Computed values

LAK on r2SCAN geometries predicts that an O atom (bonded to 3 Ga; 2.68 Å from the defect) at an O vacancy (charge +2; the missing O was bonded to 3 Ga; nearest metals Ga at 2.4 Å, Ga at 2.5 Å, Ga at 2.6 Å, Ga at 3.5 Å and Ga at 3.5 Å) in amorphous Ga2O3 (a-Ga2O3) (remark: such values missed their lab check; a learned potential made the glass; includes a lasting rearrangement of the glass; the sign means little, as η is near 1) has a ¹⁷O quadrupole coupling constant (C_Q) of -5.36 MHz.
LAK on r2SCAN geometries predicts that an O atom (bonded to 2 In and 1 Zn; 4.00 Å from the defect) at an O vacancy holding two H (charge +2; as one H on metal and a hydroxyl; the missing O was bonded to 2 Ga and 1 Zn; nearest metals Ga at 1.8 Å, Zn at 2.0 Å, Ga at 2.7 Å, Zn at 3.1 Å and Zn at 3.6 Å) in a-InGaZnO4 (low density, 5.24 g/cc) (remark: such values missed their lab check; a learned potential made the glass) has a ¹⁷O quadrupole coupling constant (C_Q) of -2.73 MHz.
HSE06 on r2SCAN geometries gives an O atom (bonded to 2 In and 2 Zn; 3.44 Å from the defect) at interstitial H (charge +1; as a hydroxyl; nearest metals Zn at 2.4 Å, Zn at 2.6 Å, Zn at 2.9 Å, In at 2.9 Å and In at 3.4 Å) in amorphous multicomponent oxide with In, Ga and Zn cations in a mole ratio of 1:1:2 (remark: such values missed their lab check; a learned potential made the glass) a ¹⁷O quadrupole coupling constant (C_Q) of 2.06 MHz.
r2SCAN with semicore states predicts that an O atom (bonded to 2 Ga and 1 Zn at 1.81 to 2.00 Å) in amorphous multicomponent oxide with In, Ga and Zn cations in a mole ratio of 1:4:1 (defect-free quenched configuration #2) (remark: such values missed their lab check; a learned potential made the glass) has a ¹⁷O quadrupole coupling constant (C_Q) of 4.73 MHz.
HSE06 on r2SCAN geometries predicts that an O atom (bonded to 1 In and 3 Zn; 3.42 Å from the defect) at an O vacancy holding one H (charge +1; as H on metal; the missing O was bonded to 1 In and 3 Zn; nearest metals Zn at 2.0 Å, Zn at 2.0 Å, In at 2.4 Å, Zn at 2.4 Å and Zn at 3.2 Å) in amorphous ternary oxide containing indium and zinc in a mole ratio of 1 to 3 (remark: such values missed their lab check; a learned potential made the glass) has a ¹⁷O quadrupole coupling constant (C_Q) of 2.19 MHz.
HSE06 on r2SCAN geometries predicts that an O atom (bonded to 2 Ga and 2 Zn; to 2 Ga and 1 Zn without the defect; 3.08 Å from the defect) at an O vacancy (charge +2; the missing O was bonded to 1 In and 2 Ga; nearest metals Ga at 2.2 Å, In at 2.6 Å, Ga at 3.0 Å, Zn at 3.4 Å and In at 3.5 Å) in amorphous multicomponent oxide with In, Ga and Zn cations in a mole ratio of 1:3:2 (remark: such values missed their lab check; a learned potential made the glass; includes a lasting rearrangement of the glass) has a ¹⁷O quadrupole coupling constant (C_Q) of 4.63 MHz.
r2SCAN with semicore states predicts that an O atom (bonded to 3 In and 1 Zn at 2.15 to 2.39 Å) in amorphous In-Ga-Zn oxide (In:Ga:Zn = 1:1:4) (defect-free, quenched sample 4) (remark: such values missed their lab check; a learned potential made the glass) has a ¹⁷O quadrupole coupling constant (C_Q) of 1.42 MHz.
r2SCAN gives an O atom (of a hydroxyl; neighbours In at 2.17 Å (which has 5 O), In at 2.23 Å (6 O); H at 0.991 Å; 0.99 Å from the defect) at interstitial H (charge -1; as a hydroxyl; nearest metals In at 2.6 Å, In at 2.8 Å, Ga at 2.9 Å, Ga at 3.0 Å and Ga at 3.4 Å) in amorphous ternary oxide containing indium and gallium in a mole ratio of 1 to 2 (remark: such values missed their lab check; a learned potential made the glass; metals trap two of the electrons, and in HSE06 such forms are almost never as stable as charge +1) a ¹⁷O quadrupole coupling constant (C_Q) of 5.20 MHz and a η (EFG) of 0.73.
LAK on r2SCAN geometries gives an O atom (bonded to 2 In and 1 Ga; 3.35 Å from the defect) at an O vacancy holding one H (charge -1; as H on metal; the missing O was bonded to 3 In and 1 Ga; nearest metals In at 1.7 Å, Ga at 2.2 Å, In at 2.2 Å, Ga at 2.5 Å and Ga at 3.5 Å) in amorphous ternary oxide containing indium and gallium in a mole ratio of 2 to 1 (remark: such values missed their lab check; a learned potential made the glass; metals trap two of the electrons, and in HSE06 such forms are almost never as stable as charge +1) a ¹⁷O quadrupole coupling constant (C_Q) of 4.30 MHz.
HSE06 on r2SCAN geometries gives an O atom (bonded to 3 In; 3.03 Å from the defect) at interstitial H (charge -1; as H on metal; nearest metals Zn at 1.6 Å, In at 2.1 Å, In at 2.9 Å, In at 3.0 Å and In at 3.1 Å) in amorphous multicomponent oxide with In, Ga and Zn cations in a mole ratio of 4:2:3 (remark: such values missed their lab check; a learned potential made the glass; usually not the lowest form at this charge) a ¹⁷O quadrupole coupling constant (C_Q) of 3.85 MHz.
LAK on r2SCAN geometries gives an O atom (bonded to 3 Ga; 3.15 Å from the defect) at interstitial H (charge +1; as a hydroxyl; nearest metals Ga at 2.3 Å, Ga at 2.6 Å, Ga at 2.6 Å, Ga at 2.7 Å and Ga at 2.9 Å) in amorphous ternary oxide containing indium and gallium in a mole ratio of 1 to 5 (remark: such values missed their lab check; a learned potential made the glass) a ¹⁷O quadrupole coupling constant (C_Q) of 5.22 MHz.
r2SCAN with semicore states gives an O atom (bonded to 2 In and 2 Zn at 2.01 to 2.19 Å) in amorphous ternary oxide containing indium and zinc in a mole ratio of 2 to 1 (defect-free quenched configuration #1) (remark: such values missed their lab check; a learned potential made the glass) a ¹⁷O quadrupole coupling constant (C_Q) of 4.15 MHz.
r2SCAN predicts that an O atom (bonded to 1 Ga and 3 Zn; 3.61 Å from the defect) at interstitial H (charge -1; as a hydroxyl; nearest metals Ga at 2.2 Å, Ga at 2.4 Å, Zn at 2.4 Å, Zn at 2.6 Å and Zn at 2.7 Å) in amorphous ternary oxide containing gallium and zinc in a mole ratio of 1 to 1 (remark: such values missed their lab check; a learned potential made the glass; metals trap two of the electrons, and in HSE06 such forms are almost never as stable as charge +1; includes a lasting rearrangement of the glass) has a ¹⁷O quadrupole coupling constant (C_Q) of -2.58 MHz and a η (EFG) of 0.73.
HSE06 on r2SCAN geometries predicts that an O atom (bonded to 1 In and 2 Zn at 1.89 to 2.06 Å) in amorphous multicomponent oxide with In, Ga and Zn cations in a mole ratio of 2:1:1 (defect-free quenched configuration #7) (remark: such values missed their lab check; a learned potential made the glass) has a ¹⁷O quadrupole coupling constant (C_Q) of 4.08 MHz.
r2SCAN predicts that an O atom (bonded to 4 In; to 3 In without the defect; 3.63 Å from the defect) at interstitial H (charge -1; as a hydroxyl; nearest metals In at 2.4 Å, Zn at 2.6 Å, In at 2.8 Å, In at 2.8 Å and In at 3.1 Å) in amorphous multicomponent oxide with In, Ga and Zn cations in a mole ratio of 4:1:1 (remark: such values missed their lab check; a learned potential made the glass; metals trap two of the electrons, and in HSE06 such forms are almost never as stable as charge +1; includes a lasting rearrangement of the glass) has a ¹⁷O quadrupole coupling constant (C_Q) of 1.65 MHz and a η (EFG) of 0.77.
r2SCAN gives an O atom (bonded to 3 Ga; 3.54 Å from the defect) at an O vacancy holding one H (charge -1; as H on metal; the missing O was bonded to 2 In and 1 Ga; nearest metals Ga at 1.6 Å, In at 1.9 Å, In at 2.3 Å, In at 3.2 Å and Zn at 3.3 Å) in amorphous In-Ga-Zn oxide (In:Ga:Zn = 1:2:1) (remark: such values missed their lab check; a learned potential made the glass; metals trap two of the electrons, and in HSE06 such forms are almost never as stable as charge +1) a ¹⁷O quadrupole coupling constant (C_Q) of 5.58 MHz and a η (EFG) of 0.25.
HSE06 on r2SCAN geometries predicts that an O atom (bonded to 3 In, 1 Ga and 1 Zn; to 2 In and 1 Ga without the defect; 3.64 Å from the defect) at interstitial H (charge -1; as H on metal; nearest metals Ga at 1.7 Å, In at 1.9 Å, Zn at 2.2 Å, Ga at 3.0 Å and In at 3.4 Å) in amorphous In-Ga-Zn oxide (In:Ga:Zn = 3:1:2) (remark: such values missed their lab check; a learned potential made the glass; the structure isn't a minimum in HSE06; usually not the lowest form at this charge; the sign means little, as η is near 1) has a ¹⁷O quadrupole coupling constant (C_Q) of 1.93 MHz.
LAK on r2SCAN geometries gives an O atom (bonded to 2 In and 2 Zn at 1.92 to 2.44 Å) in amorphous ternary oxide containing indium and zinc in a mole ratio of 1 to 1 (defect-free quenched configuration #2) (remark: such values missed their lab check; a learned potential made the glass) a ¹⁷O quadrupole coupling constant (C_Q) of -1.08 MHz.
HSE06 on r2SCAN geometries predicts that an O atom (bonded to 3 Ga at 1.84 to 2.00 Å) in amorphous ternary oxide containing indium and gallium in a mole ratio of 1 to 1 (defect-free quenched configuration #4) (remark: such values missed their lab check; a learned potential made the glass) has a ¹⁷O quadrupole coupling constant (C_Q) of 4.22 MHz.
HSE06 on r2SCAN geometries gives an O atom (bonded to 2 Ga and 2 Zn; 3.50 Å from the defect) at an O vacancy (charge +2; the missing O was bonded to 1 In, 1 Ga and 2 Zn; nearest metals Zn at 1.8 Å, In at 2.1 Å, Zn at 2.5 Å, Ga at 2.7 Å and Zn at 3.1 Å) in amorphous In-Ga-Zn oxide (In:Ga:Zn = 2:1:3) (remark: such values missed their lab check; a learned potential made the glass; includes a lasting rearrangement of the glass) a ¹⁷O quadrupole coupling constant (C_Q) of 3.10 MHz.
r2SCAN predicts that an O atom (bonded to 2 In, 1 Ga and 1 Zn; 3.69 Å from the defect) at interstitial H (charge -1; as a hydroxyl; nearest metals Zn at 2.3 Å, Zn at 2.4 Å, Ga at 2.5 Å, Ga at 2.6 Å and In at 2.6 Å) in amorphous multicomponent oxide with In, Ga and Zn cations in a mole ratio of 3:1:1 (remark: such values missed their lab check; a learned potential made the glass; it may ionize in a larger cell; metals trap two of the electrons, and in HSE06 such forms are almost never as stable as charge +1) has a ¹⁷O quadrupole coupling constant (C_Q) of 3.19 MHz and a η (EFG) of 0.29.
HSE06 on r2SCAN geometries predicts that an O atom (bonded to 4 Zn at 1.89 to 2.02 Å) in amorphous ternary oxide containing indium and zinc in a mole ratio of 1 to 5 (defect-free quenched configuration #2) (remark: such values missed their lab check; a learned potential made the glass) has a ¹⁷O quadrupole coupling constant (C_Q) of -1.52 MHz.
HSE06 on r2SCAN geometries gives an O atom (bonded to 3 In and 1 Zn; 3.58 Å from the defect) at an O vacancy (charge +2; the missing O was bonded to 3 In; nearest metals In at 2.1 Å, In at 2.3 Å, In at 2.5 Å, In at 2.9 Å and In at 3.4 Å) in amorphous In-Ga-Zn oxide (In:Ga:Zn = 10:1:1) (remark: such values missed their lab check; a learned potential made the glass; the sign means little, as η is near 1) a ¹⁷O quadrupole coupling constant (C_Q) of 2.26 MHz.
LAK on r2SCAN geometries gives an O atom (bonded to 3 In and 1 Zn; 3.75 Å from the defect) at interstitial H (charge +1; as a hydroxyl; nearest metals Zn at 2.2 Å, In at 2.5 Å, In at 2.5 Å, Zn at 2.7 Å and In at 2.8 Å) in amorphous ternary oxide containing indium and zinc in a mole ratio of 5 to 1 (remark: such values missed their lab check; a learned potential made the glass) a ¹⁷O quadrupole coupling constant (C_Q) of 1.66 MHz.